When Rb2I2BrCl3 in R3m is calculated with DFT-HSE06 (remark: doubtful: it includes the strain energy of another functional's geometry), the energy of mixing from RbIBr2 and RbICl2 in the R-3m structure is 2.617 meV/atom.
When Rb2I2Br3Cl in R3m is calculated with RPA@r²SCAN, the energy of mixing from RbIBr2 and RbICl2 in the R-3m structure is 2.921 meV/atom.